Simulation summary

- a-Al2O3-coated a-InGaZnO4, Zn atom (bonded to 4 O at 1.94 to 2.04 Å; 3.0 Å from the defect's centre; 6.7 Å into the amorphous InGaZnO4 from the other interface) at an O vacancy with added 2 H (charge +4; 6.3 Å into the amorphous InGaZnO4 from the interface) in a stack: r2SCAN ΔSCF on HSE06 geometries (remark: atoms' shifts narrowly missed their lab check; one small model of the interface; includes a wider rearrangement of the stack; an unsure alignment; the passivant doesn't stay bonded at the defect) Zn 2p XPS peak shift toward higher binding energy from the average position inside the amorphous InGaZnO4 before the defect is introduced 1.14 eV
- interstitial O near the interface of Al2O3 on Ga-terminated GaAs(001), 0.5 Å into the GaAs from interface 2, the lower cation-terminated (001) face of GaAs against Al2O3, bonded to 1 As + 1 Ga at charge 0, bonded to 1 Al + 2 Ga at charge -2: DFT-r2SCAN (remark: one site in one model; one charge is only metastable; its depth differs with its charge; the same calculation in HSE06 missed its lab check) thermodynamic charge-state transition energy (0/-1) from the valence band top of GaAs 1.43 eV
- MoSi2 (moly disilicide) (#139), solute Pd atoms, chemical-potential range limited by precipitation of the pure elements or by vacancies forming spontaneously, without other compounds as competing phases: RPBE on r2SCAN geometries (remark: the same calculation in r2SCAN missed its lab check; may not be converged with the cell's size; this route is in doubt) equilibrium activation energy for diffusion by the Mo vacancy mechanism, relative to its most stable site (Mo-rich limit) 9.85 eV, Mo-rich equilibrium activation enthalpy of diffusion via V_Si, with its most stable site as the zero of energy 2.24 eV, Si-rich equilibrium activation enthalpy of diffusion via V_Mo, with its most stable site as the zero of energy 7.74 eV, equilibrium activation energy for diffusion by the Si vacancy mechanism, relative to its most stable site (Si-rich limit) 4.27 eV
- amorphous ternary oxide containing gallium and zinc in a mole ratio of 2 to 1, O atom (bonded to 2 Ga and 1 Zn; 3.97 Å from the defect) at interstitial H (charge +1; as a hydroxyl; nearest metals Ga at 2.3 Å, Ga at 2.4 Å, Ga at 2.6 Å, Ga at 3.3 Å and Ga at 3.3 Å): HSE06 on r2SCAN geometries (remark: such values missed their lab check; a learned potential made the glass) C_Q (e²qQ/h) of ¹⁷O 4.97 MHz
- hexagonal lanthanum(III) oxide, Ti substitutional on La, net magnetization 1 μB (q = +2), 0 μB (q = +1): DFT-r2SCAN (remark: one charge would lose its carrier to a band; the host itself traps this carrier about as well; this method missed its lab check) (+/2+) thermodynamic transition level above the valence band edge -0.07 eV, (+/2+) thermodynamic transition level below the conduction band edge 4.30 eV
- diamond cubic elemental silicon (#227), S on a lattice site adjacent to interstitial N, charge 0, spin 1/2, about Cs symmetry, nucleus: Si with 1 S at 2.34 Å and 3 Si at 2.34 to 2.36 Å, with the most spin, mean of 2 alike: PBEsol on HSE06 geometries (remark: the cell is far too small for this state) atomic spin population (Voronoi partitioning) 0.067 electrons
- nickel adatom layer on the aluminum-terminated Ni2Al3(10-11) surface, in-plane cell area 1.21 nm²: rev-vdW-DF2 work function at an adsorbate density of 0.8 nm⁻² 3.97 eV, average net Bader charge on each adsorbate at 0.8 nm^-2 -1.87 e, work function at an adsorbate density of 4.1 nm⁻² 4.47 eV, average net Bader charge on each adsorbate at 4.1 nm^-2 -1.48 e, work function at an adsorbate density of 6.6 nm⁻² 4.47 eV, average net Bader charge on each adsorbate at 6.6 nm^-2 -1.38 e
- aqueous cleavage of the Si-O bond of Si(OH)3-OPO(OH)2 (a cluster model of phosphosilicate glass) by OH⁻ with N(CH3)4⁺, associative mechanism, 3 additional explicit waters, preformed etchant complex at 1 mol/L: LC-ωPBE-D3(BJ)/SMD//B3LYP-D4 (remark: this method missed its lab check) Gibbs energy change ΔG for forming the prereaction complex from the separated reactants at 25 °C -99.3 kJ mol⁻¹, free energy of TS1 (Si–O formation with H transfer) relative to the isolated reactants at 25 °C -54.5 kJ mol⁻¹, ΔGIM relative to the sum of the isolated reactants (adduct intermediate, T = 25 °C) -60.9 kJ mol⁻¹, Gibbs energy at 25 °C of the second transition state, where the silicon–oxygen bond breaks, referenced to infinitely separated reactants -47.7 kJ mol⁻¹, relative Gibbs energy of the post-reaction complex (25 °C, separated reactants as zero) -96.2 kJ mol⁻¹
- Y_i in amorphous MoN, seeded in the largest open-volume sites and relaxed, site-averaged: RPBE on r2SCAN geometries (remark: not checked against measurements; a learned potential made the glass; the glass settled further at some sites) solution energy referenced to bulk Y -1.96 eV
- bare Ru(0001), band of the antisymmetric deformation of CH3 bonded to three Ru (2 modes per cell) at the reacting site after the step NMe2* → NMe* + CH3* (earlier: NMe2 is adsorbed alone), 1.0 nm² cell: DFT-PBEsol (remark: such values missed their lab check in r2SCAN+rVV10; the product may have lower forms) intensity-weighted mean harmonic frequency 1225 1/cm
- an extra Ir atom in amorphous HfAl2O5, charge -1, Fermi level at mid-gap, mean over cells' lowest sites: HSE06 on r2SCAN geometries (remark: not checked against measurements; a learned potential made the glass; the glass settled further in some cells) solution energy relative to a free Ir atom -2.12 eV
- Ni(CH2CHCH2)2(ads) on (Ni,Si)-terminated NiSi(111) with I preadsorbed at 5.2 nm⁻², in-plane cell area 1.16 nm²: rev-vdW-DF2 (remark: the layer rearranges into a higher form than its reference, and a lower one may exist) d_min(Ni–Si), adsorbate Ni to surface Si 2.29 angstrom, minimum Ni-Ni bond length between adsorbate and surface 2.69 angstrom, d_min(C–Si), adsorbate C to surface Si 1.94 angstrom, largest C-C bond length inside the adsorbate 1.48 angstrom, longest Ni-C bond length in the adsorbate 2.17 angstrom
- initially bare GaAs(110) surface at HCl coverage of 6.7 nm⁻², removal of one surface atom as GaCl3(g), surface area of 1.35 nm² per cell: rev-vdW-DF2//r2SCAN+rVV10 (remark: not checked against measurements; a rebuilt layer, which a real surface needn't reach; an upper bound) lowest removal energy found among the sites, with any ligands supplied by the surface 2.27 eV
- the reaction HCOOH* → CHOH* + O* on Rh(111) precovered with 1.9 (EtCp) per nm², 1.57 nm² cell: harmonic transition-state theory on RPBE//rev-vdW-DF2 (remark: any barrier to entering the layer is left out) log10(reaction probability per collision from the gas) at 300 °C, site blocking by the layer ignored -13.2
- nitrogen interstitial in the subsurface region of Al3Ti(110) (Al-terminated), most favorable subsurface site in the 2.15–5 Å depth range for the most weakly adsorbed atom at a coverage of 10.0 N atoms per nm² (7 per supercell), the rest left on the surface: rev-vdW-DF2 (remark: the layer reconstructs the surface, and other reconstructions may be lower; a whole plane shifted sideways, so it may depend on the slab's size) largest shift in a host atom's position caused by all nitrogen atoms in the cell 1.33 angstrom, host deformation energy E_def (per cell, all N atoms combined) 5.78 eV
- amorphous In-Ga-Zn-O (In:Ga:Zn = 1:4:1), Ga atom (neighbours O at 1.92, 1.94, 1.97, 2.00, 2.03 and 2.26 Å; nearest metal Ga at 2.74 Å), defect-free quenched configuration #8: r2SCAN ΔSCF (remark: not checked against measurements; a learned potential made the glass) Ga 2p core-level binding energy shift relative to the Ga average in the defect-free film -0.10 eV